First-principles data

ωB97M-V//ωB97X-D3(BJ) gives gaseous Ir(NH3) (name: ammineiridium) an Ir 6s character of the excess-electron orbital in the fragmented anion of 92 %, a proportion of the fragmented anion's extra-electron orbital not accounted for by shells occupied in the isolated atoms of 4 % and a root-mean-square radius of the orbital occupied by the excess electron in the dissociated anion of 2.1 Å.